formula; system; functional; remark; ΔH_298 with respect to the isolated reactants [kJ/mol]
product complex of the gas-phase ligand exchange Nb((CH3)3CN)(N(CH3)2)3 + Si2H6 → NbH((CH3)3CN)(N(CH3)2)2 + CH3N(CH3)SiH2SiH3; singlet spin state; PW6B95-D3(BJ)//ωB97X-D3(BJ); not checked against measurements; -5.1
intermediate in the gas-phase formation of GaH₂(C₂H₅) and BH₂CH₂CH₃ from GaH(C₂H₅)₂ and BH₃ via ligand exchange; spin multiplicity 1, containing both the breaking and the forming bonds; PBE0-D3(BJ)//ωB97X-D3(BJ); not checked against measurements; -130.7
pre-reaction complex of the gas-phase ligand exchange WH₂F₄ + BH₃ → WH₃F₃ + BH₂F; singlet spin state; ωB97M-V//ωB97X-D3(BJ); not checked against measurements; -97.7
the reactant complex of the gas-phase ligand exchange Ta((CH3)3CN)(N(CH3)2)3 + SiH2Cl2 → TaH((CH3)3CN)(N(CH3)2)2 + SiHCl2N(CH3)2; singlet; PW6B95-D3(BJ)//ωB97X-D3(BJ); not checked against measurements; -41.6
an intermediate of the gas-phase ligand exchange Al(C2H5)F2 + Zn(C2H5)2 → Al(C2H5)2F + Zn(C2H5)F; singlet, with both the old and the new bonds; PW6B95-D3(BJ)//ωB97X-D3(BJ); not checked against measurements; -79.1
reactant complex of the gas-phase ligand exchange Ru(CH2CHCH2)2(cod) + AlCl3 → Ru(CH2CHCH2)(cod)Cl + Al(CH2CHCH2)Cl2; "singlet; cod: 1,5-cyclooctadiene"; r2SCAN-D4//ωB97X-D3(BJ); not checked against measurements; -67.1
the product complex of the gas-phase ligand exchange Ir(CH2CHCHCH2)Cp + Al(CH3)3 → Ir(CH2CHCHCH2)(CH3) + Al(CH3)2Cp; singlet; PW6B95-D3(BJ)//ωB97X-D3(BJ); not checked against measurements; 22.2
intermediate in the gas-phase formation of NiHCl and Al(CH₃)₂Cl from NiCl₂ and AlH(CH₃)₂ via ligand exchange; triplet PES, product bonds already made and reactant bonds still in place; PBE0-D3(BJ)//ωB97X-D3(BJ); not checked against measurements; -168.5
the reactant complex of the gas-phase protolysis HfI4 + CH3SH → Hf(CH3S)I3 + HI; singlet; ωB97M-V//ωB97X-D3(BJ); not checked against measurements; -57.2
the reactant complex of the gas-phase ligand exchange MoH2(EtCp)2 + AlH3 → MoH3(EtCp) + AlH2(EtCp); singlet; r2SCAN-D4//ωB97X-D3(BJ); not checked against measurements; -104.9
product complex of the vapor-phase ligand redistribution NbH₃F₂ + AlH₃ → NbH₄F + AlH₂F; singlet spin state; PW6B95-D3(BJ)//ωB97X-D3(BJ); not checked against measurements; -146.2
intermediate of the gas-phase ligand exchange Rh(C2H4)2(acac) + SiH3N(CH3)2 → Rh(N(CH3)2)(C2H4)2 + SiH3OC(CH3)(CHC(CH3)(O)); "singlet, with both the old and the new bonds; acac: acetylacetonate"; r2SCAN-D4//ωB97X-D3(BJ); not checked against measurements; 34.0